Simulation summary

Formula	Space group	Theory	Result
Cd4Se3S	P-43m, No. 215	PBEsol	VRH shear modulus G 15.60 GPa; Young's modulus E in the Hill approximation 42.73 GPa; mixing enthalpy with respect to F-43m CdSe and F-43m CdS 4.210 meV atom⁻¹; polycrystalline Poisson's ratio ν (Hill average) 0.369; polycrystalline longitudinal sound velocity 3.715 km s⁻¹; vt (polycrystal) 1.691 km s⁻¹
CdZn4S4Te	R3m, No. 160	Stillinger-Weber (force field)	VRH shear modulus G 37.01 GPa; Young's modulus E in the Hill approximation 98.40 GPa; polycrystalline Poisson's ratio ν (Hill average) 0.329; polycrystalline longitudinal sound velocity 5.610 km s⁻¹; vt (polycrystal) 2.830 km s⁻¹; ΘD (elastic) 334.0 K
CoNi3Ag4Cu8	P3m1, No. 156	EAM (force field)	VRH shear modulus G 30.17 GPa; Young's modulus E in the Hill approximation 83.58 GPa; elastic stiffness constant C11 153.3 GPa; elastic stiffness constant C12 106.8 GPa; elastic stiffness constant C13 88.08 GPa; elastic stiffness constant C33 225.3 GPa
FePt2Ni2	R-3m	EAM (force field)	VRH shear modulus G 53.80 GPa; Young's modulus E in the Hill approximation 146.1 GPa; elastic stiffness constant C11 257.8 GPa; elastic stiffness constant C12 138.9 GPa; elastic stiffness constant C13 116.7 GPa; elastic stiffness constant C33 274.9 GPa